First-principles data

bare a-InGaZnO4, Ga atom (bonded to 3 C, and to O of the surface) of intact adsorbed GaMe3, at a coverage of 0.86/nm²
functional: r2SCAN ΔSCF on r2SCAN+rVV10 geometries
remark: its lab check passed, but had no case like this; one small patch, and a learned potential made the glass; its calibration, in a metal, may not carry over; at best metastable, as a reacted form is lower
gallium 2p3/2 ionisation energy referred to the adsorbate-free surface's vacuum level after calibration against a single measured line: 1122.20 eV

perovskite cell of 4 SrTiO3 units with 1 of its strontium atoms replaced by magnesium, stress-free, space group Pm
functional: r2SCAN+rVV10
remark: not checked against measurements
greatest distance of any O atom from its ideal site: 0.51 Å